Simulation summary

r2SCAN meta-GGA run on MgHf3N4 [I4/mmm] finished: magnetization M = 0.0 μB per atom
r2SCAN meta-GGA run on tetragonal Ti4GeSb2 [I4/mcm] (remark: the magnetic order is undecided) finished: magnetization M = 0.0 μB per atom
r2SCAN meta-GGA run on monoclinic GaRbI3 [P21/c] finished: magnetization M = 0.0 μB per atom
r2SCAN meta-GGA run on rhombohedral Nb4SnBa6O18 [R-3m] finished: magnetization M = 0.0 μB per atom